{"formula": "oxygen vacancy near the Al2O3/Si(001) interface", "case": "3.8 Å into the amorphous Al2O3 from interface 2, the lower (001) face of Si against Al2O3, at a site bonded to 3 Al, Fermi level at the VBM of Si, against O2 molecules", "xc": "HSE06", "remark": "one site in one model; includes a wider rearrangement of the stack; not converged with the cell's size; not checked against measurements", "formation energy of the defect with charge q = +1 [eV]": 5.95}
{"formula": "CCCHCCF on Al-terminated θ-CuAl2(001)", "xc": "optB88-vdW//rev-vdW-DF2", "remark": "the same calculation in rev-vdW-DF2 missed its lab check", "formation energy relative to CH4(g), HF(g) and H2(g) [eV]": 7.47}
{"formula": "SiClF(ads) on Si-terminated MoSi2(112), tetragonal phase", "xc": "RPBE//rev-vdW-DF2", "remark": "the same calculation in rev-vdW-DF2 missed its lab check", "formation energy relative to HF(g), SiH4(g), HCl(g) and H2(g) [eV]": -1.86}
{"formula": "CF2 adsorbed on Mo(110)", "xc": "RPBE//rev-vdW-DF2", "remark": "the same calculation in rev-vdW-DF2 missed its lab check; some starts fell apart, so it may be short-lived", "formation energy relative to HF(g), CH4(g) and H2(g) [eV]": 2.95}
{"formula": "atomic N adsorbed on Ru(0001) precovered with 1.9 (EtCp) per nm²", "case": "1.59 nm² cell", "xc": "rev-vdW-DF2", "remark": "this method missed its lab check on clean surfaces", "E_form using NH3 gas and H2 gas as references [eV]": -0.30}
{"formula": "Co(CO)(NO) adsorbed on the (100) face of CoSi terminated by both cobalt and silicon and already bearing 15.4 silicon adatoms per square nanometer", "case": "supercell area of 1.17 nm²", "xc": "RPBE//rev-vdW-DF2", "remark": "the same calculation in rev-vdW-DF2 missed its lab check on clean surfaces; the surface itself rearranges; the layer rearranges into a higher form than its reference, and a lower one may exist", "formation energy (reference states: Co(s), CH4(g), H2O(g), NH3(g), H2(g)) [eV]": 3.94, "change in adsorption energy relative to the clean surface (positive = weaker binding) [eV]": 0.44}
{"formula": "N_O in amorphous In-Ga-Zn-O (In:Ga:Zn = 1:2:1)", "case": "EF = EC, relative to ½N2 and ½O2, O site with neighbors Ga (1.84 Å), Ga (1.93 Å), In (2.10 Å) and Zn (2.30 Å) in the pristine host", "xc": "HSE06 (relaxed in HSE06)", "remark": "a learned potential made the glass; not checked against measurements, and a related check on crystals missed; one site in one model", "formation energy at charge +1 [eV]": 5.18, "formation energy at charge 0 [eV]": 4.67, "formation energy at charge -1 [eV]": 3.00}
{"formula": "CHCHCHC adsorbed on Al/Ir-terminated IrAl(110)", "xc": "optB88-vdW//rev-vdW-DF2", "remark": "the same calculation in rev-vdW-DF2 missed its lab check", "E_form using CH4 gas and H2 gas as references [eV]": 4.86}
{"formula": "Al(C2H5)3Cl on the Al-terminated (110) surface of Al3Ti", "xc": "r2SCAN+rVV10//rev-vdW-DF2", "remark": "the same calculation in rev-vdW-DF2 missed its lab check", "energy of formation from Al(s), CH4(g), HCl(g) and H2(g) [eV]": 2.36}
{"formula": "single O2 molecule in an interstitial position in amorphous InGaZnO4 cooled from the melt at 270 K/ps", "case": "next to a cavity, relaxed structure at charge 0: triplet-state O2, first O not metal-bound, second O bound to In at 2.52 Å, EF = EC, O2 gas reference", "xc": "HSE06", "remark": "a learned potential made the glass; not checked against measurements, and a related check on crystals missed; without dispersion; one site in one model", "formation energy at charge 0 [eV]": 0.93, "formation energy at charge -1 [eV]": 0.25, "formation energy at charge -2 [eV]": 0.09}
{"formula": "N_O in amorphous In-Ga-Zn-O (In:Ga:Zn = 5:1:6)", "case": "O site coordinated by two Zn (2.02, 2.24 Å) and two In (2.14, 2.36 Å) in the pristine host, Fermi level at CBM, relative to ½N2 and ½O2", "xc": "r2SCAN", "remark": "a learned potential made the glass; not checked against measurements, and a related check on crystals missed; a single hole may be bound too weakly; one site in one model", "formation energy at charge 0 [eV]": 4.58}
{"formula": "N_O in amorphous In-Ga-Zn-O (In:Ga:Zn = 4:1:1)", "case": "at an O site with original In–O bond lengths of 2.07, 2.10 and 2.23 Å, EF at the CBM, referenced to ½N2 and ½O2", "xc": "HSE06", "remark": "a learned potential made the glass; not checked against measurements, and a related check on crystals missed; one site in one model", "formation energy at charge +1 [eV]": 4.50, "formation energy at charge -1 [eV]": 4.39}
{"formula": "F on O's site in amorphous In-Ga-Zn oxide (In:Ga:Zn = 2:3:1)", "case": "at an O site originally bonded to Ga at 1.91 Å, Zn at 1.95 Å, Zn at 1.98 Å, In at 2.20 Å, Fermi level at the conduction band minimum, against ½F2 and ½O2", "xc": "HISS", "remark": "a learned potential made the glass; not checked against measurements; one site in one model; a lower form of another sort isn't counted", "formation energy at charge +1 [eV]": 0.61}
{"formula": "H_i near the interface of nitrided SiO2 with polar-face 4H-SiC", "case": "1.1 Å into the amorphous SiO2 from interface 1, the Si face, (0001), of 4H-SiC against nitrided SiO2, bonded to 1 C at charge +2, bonded to 1 Si at charge -1, Fermi level at the VBM of 4H-SiC, against H2 molecules", "xc": "HISS", "remark": "one site in one model; includes a wider rearrangement of the stack; not checked against measurements", "formation energy of the defect with charge q = +2 [eV]": -2.85}
{"formula": "atomic Rh adsorbed on Rh(111)", "xc": "RPBE//rev-vdW-DF2", "remark": "the same calculation in rev-vdW-DF2 missed its lab check", "ΔE_form vs. Rh(s) [eV]": 1.36}
{"formula": "Ti(CH3CH(CH3)O)2N adsorbed on N/Ti-terminated TiN(100)", "xc": "RPBE//rev-vdW-DF2", "remark": "the same calculation in rev-vdW-DF2 missed its lab check", "formation energy (reference states: Ti(s), CH4(g), H2O(g), NH3(g), H2(g)) [eV]": 3.10}
{"formula": "SiClF2* on the Si-terminated RhSi(011) surface (MnP structure type, axes b < a < c)", "xc": "RPBE//rev-vdW-DF2", "remark": "the same calculation in rev-vdW-DF2 missed its lab check; some starts fell apart, so it may be short-lived", "formation energy relative to HF(g), SiH4(g), HCl(g) and H2(g) [eV]": -3.40}
{"formula": "surface-bound B atom on Si-terminated CoSi2(111)", "xc": "optB88-vdW//rev-vdW-DF2", "remark": "the same calculation in rev-vdW-DF2 missed its lab check", "E_form using BH3 gas and H2 gas as references [eV]": 0.04}
{"formula": "self-trapped holes (a peroxide at charge +2) in amorphous In-Ga-Zn oxide (In:Ga:Zn = 4:2:3)", "case": "on atoms within a few Å of an O site at the top of the valence band, originally bonded to Ga at 1.83 Å, Zn at 1.89 Å, Zn at 1.92 Å, Fermi level at the conduction band minimum, against the perfect film", "xc": "HSE06 (relaxed in HSE06)", "remark": "a learned potential made the glass; not checked against measurements, and a related check on crystals missed; one site in one model", "formation energy at charge +2 [eV]": 2.88, "formation energy at charge +1 [eV]": 1.77}
{"formula": "Ti(N(CH3)2)2(C2H4)Cl adsorbed on Al-terminated γ-TiAl(110)", "xc": "RPBE//rev-vdW-DF2", "remark": "the same calculation in rev-vdW-DF2 missed its lab check", "formation energy (reference states: Ti(s), CH4(g), NH3(g), HCl(g), H2(g)) [eV]": 4.53}
{"formula": "CH3CH(CH3)NCCHNC(C)CH3/CoAl(110) with mixed Al/Co termination", "xc": "optB88-vdW//rev-vdW-DF2", "remark": "the same calculation in rev-vdW-DF2 missed its lab check", "formation energy relative to CH4(g), NH3(g) and H2(g) [eV]": 7.07}
{"formula": "CH2CC(O)CHCCC adsorbed on Ir(211)", "xc": "r2SCAN+rVV10//rev-vdW-DF2", "remark": "the same calculation in rev-vdW-DF2 missed its lab check", "formation energy relative to CH4(g), H2O(g) and H2(g) [eV]": 8.71}
{"formula": "Ti(CH3) adsorbed on Si-terminated TiSi(210) (axes b < c < a)", "xc": "rev-vdW-DF2", "remark": "this method missed its lab check", "formation energy (reference species: Ti(s), CH4(g), H2(g)) [eV]": 0.80}
{"formula": "substitutional fluorine impurity (F_O) in an amorphous oxide of In and Ga in the atomic ratio 3:1", "case": "O site originally coordinated by Ga (2.01 Å) and three In (2.07, 2.08, 2.28 Å), EF at the CBM, referenced to ½F2 and ½O2", "xc": "DD-PBE0", "remark": "a learned potential made the glass; not checked against measurements; one site in one model", "formation energy at charge +1 [eV]": -0.64}